Computed values

amorphous InGaZnO4 with a low mass density of 5.24 g cm⁻³, O atom (bonded to 1 In and 2 Ga; 3.14 Å from the defect) at an O vacancy holding one H (charge -1; as H on metal; the missing O was bonded to 1 Ga and 2 Zn; nearest metals Zn at 1.6 Å, Ga at 1.7 Å, Zn at 2.1 Å, Zn at 2.8 Å and Zn at 3.7 Å) by r2SCAN (remark: such values missed their lab check; a learned potential made the glass; it may ionize in a larger cell; metals trap two of the electrons, and in HSE06 such forms are almost never as stable as charge +1) -> quadrupole coupling C_Q of ¹⁷O 5.37 MHz, field-gradient asymmetry η 0.36